Computed values

| crystal | symmetry | system | method | result |
|---|---|---|---|---|
| Y$_6$Si$_2$PTe$_3$ | #12 | +1% biaxial strain in the (001) plane | PET-OMat-S (machine-learned potential) | strain-induced change in total energy 1.861 meV per atom; average in-plane stress (σ$_{xx}$ + σ$_{yy}$)/2 (tensile > 0) 1.100 GPa |
| Ca$_3$GeO | #74 | +0.75% uniaxial strain along [010] | r²SCAN | strain-induced change in total energy 0.434 meV per atom; σ (uniaxial, tension positive) 0.888 GPa |